Relaxed structures from a DFT study of these cases:
- an O vacancy with added 2 H near the interface of SiO2 on the polar faces of GaN
- an O vacancy near the interface of SiO2 on the polar faces of GaN

They can include metastable forms and reference structures, such as a clean host or a free molecule. Learned potentials proposed many of the starting structures, and made any amorphous part.

A periodic cell (Ga79H8N75O72Si33), relaxed in r2SCAN:
267
Lattice="11.4786 0 0 -0.4415 11.4701 0 0.483 -0.349 25.1699" pbc="T T T"
N 2.299 8.86 0.428
N 8.461 7.214 0.504
N 4.6 11.125 0.584
N 9.387 4.19 0.685
N 6.255 4.893 0.731
N 3.23 5.744 0.696
N 0.121 6.485 0.705
N 5.415 8.029 0.668
N 1.889 0.466 0.847
N 1.018 3.475 0.835
N 10.711 9.571 0.816
N 7.728 10.368 0.828
N 10.322 1.196 0.894
N 7.206 1.935 0.881
N 4.12 2.732 0.952
Ga 10.26 7.743 1.245
Ga 4.077 9.362 1.205
Ga 3.725 0.892 1.334
Ga 8.022 5.441 1.257
Ga 1.885 7.068 1.251
Ga 7.203 8.563 1.316
Ga 1.028 10.097 1.32
Ga 6.763 0.124 1.372
Ga 8.985 2.439 1.427
Ga 2.773 4.005 1.418
Ga 11.129 4.744 1.35
Ga 5.005 6.217 1.353
Ga 0.569 1.713 1.496
Ga 5.89 3.195 1.511
Ga 9.46 10.897 1.485
N 8.077 5.501 3.242
N 1.914 7.052 3.228
N 10.268 7.782 3.233
N 4.107 9.326 3.203
N 6.77 0.127 3.33
N 3.695 0.895 3.314
N 2.784 3.982 3.349
N 11.163 4.727 3.305
N 5.003 6.264 3.292
N 7.207 8.545 3.264
N 1.035 10.074 3.273
N 0.598 1.681 3.412
N 8.969 2.441 3.377
N 5.887 3.194 3.422
N 9.434 10.85 3.406
Ga 3.232 5.776 3.927
Ga 0.139 6.528 3.887
Ga 8.524 7.268 3.923
Ga 5.432 8.056 3.907
Ga 2.366 8.82 3.915
Ga 10.758 9.546 3.943
Ga 4.562 11.087 3.947
Ga 1.931 0.38 3.954
Ga 10.305 1.172 4.019
Ga 7.209 1.904 4.001
Ga 4.101 2.683 3.985
Ga 1.02 3.479 3.981
Ga 9.393 4.244 3.951
Ga 6.332 5.001 3.959
Ga 7.653 10.322 3.962
N 1.924 0.377 5.904
N 7.205 1.913 5.938
N 4.106 2.691 5.934
N 1.028 3.46 5.909
N 9.399 4.243 5.901
N 6.332 4.997 5.902
N 3.253 5.763 5.868
N 0.159 6.524 5.856
N 8.535 7.279 5.885
N 5.46 8.05 5.875
N 2.378 8.829 5.871
N 10.775 9.559 5.897
N 7.667 10.326 5.915
N 4.578 11.094 5.908
N 10.314 1.159 5.964
Ga 3.679 0.891 6.546
Ga 0.627 1.67 6.548
Ga 8.971 2.449 6.53
Ga 5.885 3.214 6.539
Ga 2.782 3.994 6.536
Ga 11.182 4.733 6.505
Ga 5.011 6.267 6.54
Ga 1.94 7.041 6.49
Ga 10.304 7.786 6.52
Ga 4.142 9.312 6.549
Ga 6.788 0.124 6.567
Ga 8.077 5.51 6.565
Ga 7.221 8.553 6.562
Ga 1.05 10.078 6.57
Ga 9.441 10.817 6.551
N 11.188 4.713 8.442
N 1.977 7.047 8.416
N 6.816 0.129 8.524
N 3.675 0.893 8.494
N 0.648 1.663 8.499
N 8.97 2.445 8.463
N 5.882 3.22 8.49
N 2.762 4.003 8.474
N 8.062 5.505 8.528
N 5.023 6.253 8.49
N 10.312 7.785 8.475
N 7.251 8.563 8.526
N 4.173 9.311 8.503
N 1.062 10.081 8.548
N 9.478 10.806 8.512
Ga 10.332 1.165 9.007
Ga 4.085 2.717 9.049
Ga 0.216 6.511 8.981
Ga 7.202 1.942 9.108
Ga 9.419 4.232 9.079
Ga 2.406 8.795 9.148
Ga 4.583 11.115 9.113
Ga 1.934 0.393 9.229
Ga 1.021 3.451 9.162
Ga 6.293 4.981 9.218
Ga 3.257 5.765 9.154
Ga 8.559 7.274 9.16
Ga 5.491 8.012 9.157
Ga 10.793 9.533 9.185
Ga 7.728 10.342 9.217
N 0.298 6.481 10.848
N 10.304 1.233 10.899
N 4.024 2.75 10.94
N 9.408 4.239 11.011
N 7.168 1.962 11.077
N 3.274 5.749 11.079
N 5.53 7.968 11.104
N 2.472 8.785 11.082
N 4.561 11.159 11.063
H 9.937 0.322 11.171
N 0.956 3.421 11.15
N 6.251 4.939 11.245
N 8.577 7.247 11.155
N 10.932 9.357 11.218
N 7.715 10.356 11.176
N 1.947 0.394 11.276
Ga 6.769 0.172 11.642
Ga 8.953 2.475 11.578
Ga 11.173 4.809 11.57
Ga 4.23 9.312 11.634
H 10.197 9.969 11.572
Ga 3.762 1.023 11.686
Ga 5.745 3.112 11.713
Ga 8.053 5.435 11.736
Ga 10.421 7.505 11.662
Ga 7.263 8.549 11.722
Ga 2.748 3.996 11.764
Ga 1.964 6.998 11.767
Ga 0.512 1.622 11.889
Ga 4.946 6.269 11.938
Ga 1.214 10.008 11.883
O 10.684 5.998 13.056
O 4.942 1.978 13.204
Ga 8.523 10.741 13.233
H 2.754 3.938 13.291
H 1.743 6.935 13.277
O 9.189 2.185 13.364
O 4.753 9.498 13.355
O 7.111 -0.067 13.504
O 8.221 5.279 13.528
O 7.406 9.029 13.626
O 1.392 9.745 13.664
Si 10.48 1.335 13.83
O 4.786 6.465 13.777
Si 6.08 9.943 14.083
Si 9.626 5.577 14.234
Si 4.962 2.402 14.798
O 6.084 3.592 14.87
Si 2.255 9.489 14.992
O 10.138 4.295 15.056
Si 3.936 6.726 15.133
O 3.103 8.111 15.063
O 9.589 6.869 15.223
O 3.216 10.792 15.207
O 3.515 2.923 15.291
O 2.862 5.506 15.333
O 10.756 1.708 15.382
O 5.771 10.15 15.646
O 1.011 3.599 15.723
O 5.382 1.18 15.77
Si 2.545 4.048 15.937
Si 10.945 3.236 15.965
O 7.393 5.783 16.006
Si 4.522 11.116 16.092
Si 6.792 4.266 16.166
O 1.281 9.452 16.27
Si 8.508 6.913 16.418
O 4.83 6.788 16.538
O 7.91 3.241 16.718
O 8.085 8.469 16.655
O 10.332 9.905 16.934
O 5.633 4.42 17.293
O 10.37 3.26 17.489
O 2.716 4.082 17.524
Si 0.348 9.598 17.539
Si 8.855 9.603 17.536
O 4.201 10.832 17.628
O 7.909 10.909 17.709
Si 5.292 5.917 17.849
O 9.14 6.44 17.833
Si 8.832 3.148 18.055
O 0.389 8.209 18.393
O 0.857 10.824 18.496
O 6.637 6.397 18.672
O 8.59 1.766 18.84
Si 2.759 4.871 18.916
O 4.094 5.801 18.928
Si 7.943 0.302 19.047
Si 8.172 5.94 19.045
O 9.201 9.127 19.045
Si 4.837 -0.129 19.147
O 8.393 4.33 19.081
O 1.469 5.832 19.114
O 6.363 0.37 19.269
O 3.919 1.188 19.35
Si 0.972 7.296 19.6
Si 1.136 -0.143 20.042
O 2.82 3.682 19.995
O 4.008 10.07 20.089
O 2.263 8.04 20.227
O 1.567 1.399 20.312
Si 3.038 2.125 20.345
O 8.635 6.583 20.443
Si 9.37 10.059 20.372
O 8.091 11.043 20.377
O 10.629 11.067 20.42
O 11.261 7.06 20.695
Si 2.826 9.372 20.958
O 1.612 10.441 21.03
Si 9.79 7.321 21.309
O 9.513 8.911 21.484
O 3.876 2.213 21.722
O 5.35 0.066 22.308
O 3.215 8.936 22.476
Si 4.811 1.487 22.809
O 9.663 6.728 22.833
O 5.733 8.967 23.375
O 4.933 4.492 23.473
O 11.073 4.575 23.521
O 2.336 5.051 23.537
O 1.104 7.647 23.509
O 6.03 2.249 23.568
O 9.783 2.222 23.601
O 8.368 4.404 23.614
O 6.978 6.568 23.642
O 1.131 1.196 23.72
O 7.793 -0.247 23.779
O 4.279 6.923 23.785
O 8.327 8.639 23.814
Si 2.268 8.701 23.79
Ga 5.602 10.709 23.752
O 9.917 10.656 23.801
Ga 0.763 5.89 23.915
Si 8.53 7.054 23.94
O 1.611 10.198 23.872
O 3.709 1.001 23.964
Si 9.797 3.762 24.03
Ga 6.608 4.013 23.954
Ga 10.865 0.894 24.093
Si 3.785 5.392 24.068
Si 5.739 7.571 24.067
Si 8.452 10.174 24.228
Si 2.306 0.272 24.261
H 7.665 1.554 25.024
H 1.507 3.067 24.981
H 11.144 9.342 24.969
H 4.695 2.408 25.108

A periodic cell (Ga79H8N75O72Si33, charge +4), relaxed in HSE06:
267
Lattice="11.4786 0 0 -0.4415 11.4701 0 0.483 -0.349 25.1699" pbc="T T T"
N 8.462 7.211 0.531
N 2.304 8.857 0.456
N 4.602 11.125 0.616
N 9.387 4.191 0.723
N 3.229 5.743 0.729
N 0.123 6.487 0.743
N 5.417 8.026 0.701
N 6.252 4.891 0.759
N 10.714 9.575 0.848
N 1.892 0.464 0.87
N 10.319 1.195 0.927
N 7.204 1.936 0.916
N 1.013 3.478 0.872
N 7.729 10.36 0.865
N 4.116 2.733 0.983
Ga 4.078 9.361 1.209
Ga 3.725 0.894 1.342
Ga 8.017 5.438 1.264
Ga 1.888 7.071 1.262
Ga 10.26 7.747 1.254
Ga 7.203 8.558 1.327
Ga 1.032 10.097 1.325
Ga 6.765 0.124 1.382
Ga 8.984 2.441 1.44
Ga 2.767 4.008 1.437
Ga 11.126 4.747 1.373
Ga 5.004 6.214 1.365
Ga 0.568 1.713 1.504
Ga 5.887 3.197 1.527
Ga 9.46 10.9 1.504
N 4.097 9.336 3.224
N 3.681 0.909 3.345
N 11.152 4.742 3.348
N 8.068 5.511 3.271
N 4.995 6.275 3.317
N 1.905 7.067 3.258
N 10.258 7.798 3.263
N 7.198 8.555 3.294
N 1.024 10.09 3.304
N 6.761 0.14 3.363
N 0.586 1.698 3.441
N 8.963 2.456 3.409
N 2.77 3.998 3.384
N 9.425 10.867 3.443
N 5.88 3.211 3.451
Ga 3.224 5.796 3.925
Ga 0.13 6.546 3.885
Ga 8.514 7.276 3.919
Ga 5.418 8.069 3.897
Ga 2.357 8.835 3.911
Ga 10.745 9.561 3.942
Ga 4.549 11.097 3.935
Ga 1.915 0.4 3.951
Ga 10.294 1.191 4.019
Ga 7.203 1.923 3.999
Ga 4.094 2.701 3.976
Ga 1.006 3.493 3.993
Ga 9.379 4.257 3.959
Ga 6.323 5.019 3.964
Ga 7.643 10.334 3.96
N 1.892 0.414 5.942
N 4.097 2.724 5.946
N 9.378 4.261 5.941
N 6.317 5.031 5.936
N 3.24 5.799 5.889
N 0.138 6.555 5.887
N 8.517 7.295 5.907
N 5.433 8.075 5.891
N 2.36 8.854 5.897
N 10.749 9.589 5.935
N 7.651 10.349 5.95
N 4.55 11.112 5.924
N 10.295 1.19 6.005
N 7.197 1.947 5.96
N 1.005 3.484 5.956
Ga 6.758 0.161 6.519
Ga 3.664 0.929 6.499
Ga 8.955 2.473 6.541
Ga 5.875 3.245 6.521
Ga 2.776 4.03 6.503
Ga 11.154 4.77 6.496
Ga 4.995 6.301 6.537
Ga 1.92 7.066 6.478
Ga 10.275 7.811 6.504
Ga 7.193 8.561 6.523
Ga 4.123 9.331 6.537
Ga 1.033 10.102 6.53
Ga 9.421 10.858 6.534
Ga 0.592 1.7 6.554
Ga 8.063 5.533 6.57
N 1.945 7.082 8.433
N 6.76 0.182 8.494
N 3.648 0.949 8.472
N 8.954 2.469 8.527
N 5.872 3.257 8.5
N 2.758 4.06 8.46
N 11.147 4.771 8.467
N 5.01 6.306 8.531
N 10.265 7.833 8.501
N 7.204 8.57 8.514
N 0.594 1.707 8.618
N 8.055 5.538 8.581
N 4.141 9.335 8.552
N 1.036 10.117 8.562
N 9.436 10.868 8.579
Ga 4.07 2.769 9.005
Ga 0.178 6.569 8.964
Ga 4.54 11.167 9.041
Ga 1.943 0.42 9.132
Ga 10.268 1.213 9.08
Ga 7.174 1.972 9.1
Ga 1.022 3.557 9.08
Ga 9.397 4.254 9.103
Ga 3.24 5.814 9.139
Ga 2.36 8.82 9.115
Ga 10.766 9.571 9.11
Ga 7.62 10.356 9.069
Ga 6.276 5.016 9.19
Ga 8.514 7.323 9.165
Ga 5.479 8.051 9.177
N 0.241 6.601 10.849
N 4.006 2.807 10.902
N 7.653 10.388 11.028
N 4.502 11.202 11.009
N 7.156 1.973 11.085
N 0.961 3.568 11.109
N 9.394 4.233 11.085
N 3.26 5.83 11.082
N 2.395 8.86 11.127
N 10.274 1.2 11.221
N 8.518 7.328 11.218
N 1.95 0.454 11.324
N 6.25 4.992 11.261
N 5.515 8.096 11.257
N 10.787 9.551 11.306
Ga 0.59 1.765 11.423
Ga 4.174 9.401 11.423
Ga 9.412 10.838 11.431
Ga 11.142 4.916 11.533
Ga 6.73 0.179 11.613
Ga 8.047 5.504 11.646
Ga 10.362 7.657 11.623
Ga 3.779 1.1 11.687
Ga 8.888 2.482 11.733
Ga 5.733 3.154 11.652
Ga 2.776 4.068 11.746
Ga 1.922 7.036 11.766
Ga 1.11 10.085 11.791
Ga 4.936 6.314 11.938
Ga 7.272 8.691 11.919
O 10.685 6.114 13.047
O 4.881 2.02 13.142
H 2.735 3.924 13.271
H 1.709 6.984 13.286
O 5.942 11.168 13.305
O 8.349 5.159 13.545
O 8.509 2.596 13.611
H 8.265 4.165 13.667
O 7.684 9.262 13.659
O 4.83 6.381 13.778
O 1.28 9.669 13.805
H 0.41 9.684 14.227
Si 9.771 5.684 14.283
Si 6.914 10.498 14.38
Si 4.946 2.334 14.741
O 6.1 3.516 14.834
O 8.381 0.249 14.898
Si 8.793 1.784 14.969
O 3.181 7.992 15.033
O 3.406 10.593 15.001
O 10.289 4.444 15.124
Si 3.97 6.556 15.126
Si 2.383 9.364 15.127
O 2.817 5.404 15.25
O 9.525 6.957 15.204
O 3.542 2.851 15.292
O 10.355 1.87 15.353
O 1.055 3.35 15.631
O 5.952 10.13 15.633
O 5.422 1.106 15.665
Si 2.541 3.954 15.905
Si 10.99 3.249 15.959
O 7.557 5.549 16.001
Si 4.644 11.017 15.998
Si 6.85 4.099 16.132
O 1.386 9.445 16.341
O 8.085 2.862 16.359
O 4.873 6.498 16.503
Si 8.512 6.833 16.465
O 8.035 8.348 16.739
O 10.378 9.675 16.815
O 5.812 4.192 17.342
O 10.44 3.261 17.493
O 2.662 4.057 17.472
Si 8.917 9.483 17.52
O 4.164 10.763 17.498
Si 0.345 9.472 17.582
O 7.989 10.795 17.662
O 9.208 6.338 17.826
Si 5.349 5.704 17.864
Si 8.927 2.969 17.989
O 0.468 8.063 18.355
O 0.717 10.73 18.524
O 6.688 6.282 18.606
O 8.614 1.614 18.722
O 8.28 4.177 18.796
Si 2.757 4.751 18.922
O 4.155 5.594 18.918
Si 7.944 0.144 18.992
Si 8.207 5.806 19.002
O 9.351 9.088 19.015
Si 4.818 -0.245 19.057
O 6.364 0.234 19.115
O 1.499 5.729 19.147
O 3.918 1.069 19.299
Si 1.004 7.193 19.63
O 2.8 3.526 19.927
O 4.006 9.962 20.004
Si 1.104 -0.248 20.093
O 2.302 7.929 20.227
O 1.576 1.279 20.317
Si 3.05 1.991 20.33
O 8.076 10.925 20.327
O 8.703 6.334 20.416
Si 9.375 9.965 20.394
O 10.616 10.975 20.548
O 11.26 7.005 20.688
Si 2.856 9.274 20.945
O 1.624 10.314 20.992
Si 9.78 7.192 21.31
O 9.398 8.761 21.439
O 3.904 2.137 21.678
O 5.352 0.037 22.335
O 3.232 8.88 22.466
Si 4.82 1.465 22.819
O 9.632 6.668 22.84
O 5.739 8.957 23.413
O 4.939 4.497 23.5
O 1.119 7.638 23.543
O 6.027 2.246 23.567
O 9.788 2.222 23.641
O 11.075 4.577 23.566
O 2.343 5.04 23.572
O 8.37 4.4 23.662
O 6.975 6.562 23.672
O 7.802 -0.259 23.824
O 1.131 1.174 23.754
O 4.275 6.923 23.83
O 8.351 8.623 23.846
Si 2.294 8.683 23.799
O 9.921 10.642 23.84
Ga 5.617 10.698 23.775
Ga 0.779 5.881 23.947
O 1.676 10.193 23.877
O 3.712 1.019 23.979
Ga 6.607 4.002 23.968
Si 8.525 7.036 23.963
Ga 10.864 0.885 24.112
Si 9.801 3.76 24.064
Si 3.79 5.388 24.096
Si 5.74 7.561 24.097
Si 2.322 0.268 24.278
Si 8.458 10.158 24.263
H 1.502 3.075 25.019
H 11.139 9.352 25.003
H 7.665 1.556 25.061
H 4.681 2.406 25.138

A periodic cell (Ga79H8N75O72Si33, charge +3, net moment 1 μB), relaxed in HSE06:
267
Lattice="11.4786 0 0 -0.4415 11.4701 0 0.483 -0.349 25.1699" pbc="T T T"
N 8.466 7.215 0.526
N 2.307 8.861 0.454
N 4.605 11.13 0.613
N 9.392 4.196 0.717
N 3.233 5.746 0.728
N 0.127 6.49 0.742
N 5.42 8.03 0.699
N 6.256 4.894 0.756
N 10.719 9.579 0.841
N 1.897 0.469 0.866
N 10.323 1.2 0.92
N 7.208 1.94 0.909
N 1.018 3.482 0.868
N 7.731 10.365 0.856
N 4.121 2.737 0.981
Ga 4.082 9.366 1.216
Ga 3.729 0.897 1.35
Ga 8.022 5.443 1.268
Ga 1.891 7.075 1.268
Ga 10.264 7.751 1.257
Ga 7.207 8.562 1.329
Ga 1.035 10.102 1.329
Ga 6.769 0.129 1.385
Ga 8.988 2.445 1.44
Ga 2.772 4.011 1.441
Ga 11.13 4.751 1.377
Ga 5.009 6.218 1.369
Ga 0.572 1.718 1.504
Ga 5.892 3.201 1.529
Ga 9.464 10.904 1.5
N 4.103 9.34 3.224
N 3.688 0.912 3.343
N 11.158 4.746 3.345
N 8.074 5.516 3.268
N 5.002 6.279 3.317
N 1.91 7.071 3.257
N 10.264 7.801 3.257
N 7.204 8.559 3.289
N 1.031 10.094 3.299
N 6.768 0.144 3.356
N 0.593 1.702 3.433
N 8.968 2.46 3.401
N 5.887 3.214 3.448
N 2.777 4.002 3.383
N 9.431 10.87 3.431
Ga 3.23 5.799 3.931
Ga 0.133 6.55 3.893
Ga 8.52 7.282 3.927
Ga 5.427 8.073 3.905
Ga 2.362 8.84 3.918
Ga 10.751 9.565 3.946
Ga 4.558 11.101 3.943
Ga 1.92 0.403 3.959
Ga 10.301 1.194 4.02
Ga 7.211 1.924 4.005
Ga 4.101 2.704 3.982
Ga 1.011 3.495 3.998
Ga 9.384 4.259 3.964
Ga 6.33 5.022 3.97
Ga 7.651 10.338 3.963
N 1.901 0.417 5.937
N 4.106 2.726 5.944
N 9.385 4.263 5.937
N 6.326 5.033 5.934
N 3.249 5.803 5.889
N 0.144 6.56 5.885
N 8.524 7.301 5.907
N 5.444 8.08 5.892
N 2.368 8.859 5.895
N 10.757 9.592 5.92
N 7.659 10.351 5.936
N 4.563 11.115 5.923
N 10.304 1.194 5.986
N 7.207 1.947 5.958
N 1.013 3.487 5.951
Ga 6.775 0.158 6.535
Ga 3.672 0.929 6.505
Ga 5.886 3.245 6.527
Ga 2.782 4.032 6.507
Ga 11.161 4.773 6.501
Ga 5.005 6.305 6.543
Ga 1.926 7.07 6.482
Ga 10.284 7.823 6.519
Ga 7.206 8.573 6.54
Ga 4.131 9.335 6.544
Ga 1.033 10.106 6.543
Ga 9.43 10.862 6.544
Ga 0.595 1.7 6.567
Ga 8.968 2.471 6.551
Ga 8.074 5.537 6.576
N 1.952 7.085 8.432
N 6.784 0.175 8.502
N 3.665 0.949 8.471
N 8.966 2.466 8.52
N 5.884 3.259 8.5
N 2.767 4.062 8.457
N 11.156 4.774 8.463
N 5.021 6.309 8.53
N 10.276 7.845 8.503
N 7.22 8.583 8.523
N 4.15 9.337 8.548
N 9.447 10.872 8.527
N 0.601 1.707 8.599
N 8.065 5.539 8.579
N 1.038 10.121 8.554
Ga 4.08 2.77 9.005
Ga 0.182 6.574 8.968
Ga 4.563 11.168 9.047
Ga 1.95 0.424 9.129
Ga 10.27 1.188 9.125
Ga 7.189 1.969 9.104
Ga 1.027 3.551 9.081
Ga 9.407 4.247 9.105
Ga 3.248 5.818 9.138
Ga 2.363 8.829 9.113
Ga 7.675 10.368 9.13
Ga 6.288 5.018 9.195
Ga 8.525 7.327 9.166
Ga 5.494 8.058 9.181
Ga 10.751 9.604 9.167
N 4.02 2.809 10.899
N 0.247 6.589 10.854
N 4.524 11.202 11.012
N 7.165 1.972 11.086
N 0.979 3.566 11.102
N 9.4 4.233 11.079
N 3.269 5.832 11.076
N 2.408 8.861 11.119
N 7.707 10.397 11.061
N 10.285 1.215 11.152
N 8.532 7.323 11.225
N 10.802 9.555 11.226
N 1.964 0.459 11.304
N 6.26 4.994 11.264
N 5.523 8.093 11.25
Ga 0.584 1.759 11.41
Ga 4.184 9.401 11.416
Ga 11.152 4.904 11.543
Ga 6.77 0.162 11.616
Ga 5.747 3.149 11.647
Ga 8.063 5.501 11.649
Ga 10.379 7.695 11.562
Ga 3.79 1.095 11.676
Ga 8.916 2.463 11.71
Ga 2.784 4.068 11.738
Ga 1.929 7.04 11.759
Ga 1.097 10.085 11.753
Ga 4.942 6.317 11.933
Ga 7.287 8.707 11.913
Ga 9.439 10.868 11.881
O 4.869 2.022 13.141
O 10.744 6.024 13.077
H 2.746 3.943 13.265
H 1.732 6.989 13.28
O 5.946 11.21 13.323
O 8.364 5.127 13.548
O 8.529 2.556 13.608
H 8.284 4.132 13.659
O 7.568 9.19 13.704
O 4.803 6.367 13.777
O 1.259 9.665 13.785
H 0.381 9.753 14.185
Si 9.79 5.643 14.286
Si 6.875 10.48 14.394
Si 4.931 2.337 14.734
O 6.096 3.505 14.833
O 8.341 0.217 14.967
Si 8.802 1.733 14.956
O 3.166 8.002 15.027
O 3.363 10.604 14.995
Si 3.944 6.558 15.12
Si 2.349 9.365 15.103
O 10.248 4.418 15.188
O 9.526 6.933 15.186
O 3.527 2.869 15.277
O 2.781 5.416 15.266
O 10.349 1.836 15.386
O 5.898 10.127 15.644
O 5.377 1.112 15.68
O 1.035 3.342 15.655
Si 2.521 3.956 15.904
Si 10.971 3.221 15.991
O 7.531 5.553 15.994
Si 4.598 11.022 15.995
Si 6.845 4.092 16.129
O 1.365 9.437 16.331
O 8.071 2.865 16.378
Si 8.507 6.824 16.439
O 4.845 6.499 16.504
O 8.033 8.341 16.719
O 10.364 9.684 16.827
O 5.8 4.192 17.336
O 10.427 3.222 17.528
O 2.665 4.041 17.473
Si 8.899 9.476 17.514
O 4.113 10.765 17.496
Si 0.335 9.475 17.575
O 7.968 10.783 17.669
O 9.192 6.332 17.811
Si 5.335 5.702 17.855
Si 8.896 2.957 17.989
O 0.456 8.07 18.359
O 0.719 10.731 18.518
O 6.671 6.282 18.604
O 8.57 1.609 18.737
O 8.266 4.176 18.802
Si 2.748 4.745 18.916
O 4.147 5.584 18.92
Si 4.787 -0.247 19.049
Si 7.916 0.133 18.993
Si 8.193 5.805 18.988
O 9.319 9.069 19.012
O 6.336 0.212 19.112
O 1.488 5.727 19.128
O 3.901 1.077 19.297
Si 0.993 7.187 19.622
O 2.772 3.526 19.933
O 3.971 9.966 20.003
Si 1.087 -0.256 20.087
O 2.293 7.912 20.228
O 1.569 1.266 20.331
Si 3.036 1.992 20.332
O 8.05 10.911 20.329
O 8.691 6.338 20.403
Si 9.354 9.957 20.382
O 10.59 10.978 20.52
O 11.251 6.991 20.68
Si 2.832 9.264 20.944
O 1.584 10.286 20.993
Si 9.77 7.188 21.3
O 9.403 8.76 21.434
O 3.903 2.14 21.673
O 5.349 0.038 22.336
O 3.225 8.877 22.462
Si 4.821 1.469 22.814
O 9.622 6.666 22.83
O 5.736 8.961 23.412
O 4.94 4.5 23.501
O 1.117 7.644 23.544
O 9.799 2.23 23.631
O 6.03 2.251 23.554
O 11.075 4.588 23.559
O 2.346 5.046 23.57
O 1.135 1.175 23.747
O 8.37 4.398 23.655
O 6.975 6.567 23.671
O 7.802 -0.257 23.814
O 4.277 6.926 23.828
O 8.354 8.629 23.837
Si 2.295 8.686 23.803
O 9.921 10.649 23.829
Ga 5.616 10.702 23.779
O 1.685 10.199 23.873
O 3.713 1.03 23.975
Ga 6.609 4.005 23.97
Ga 0.782 5.886 23.951
Si 8.526 7.042 23.96
Ga 10.868 0.89 24.112
Si 9.804 3.766 24.061
Si 3.792 5.392 24.099
Si 5.741 7.566 24.099
Si 2.326 0.274 24.278
Si 8.46 10.163 24.257
H 1.508 3.082 25.016
H 11.146 9.353 24.996
H 7.669 1.559 25.054
H 4.682 2.407 25.136
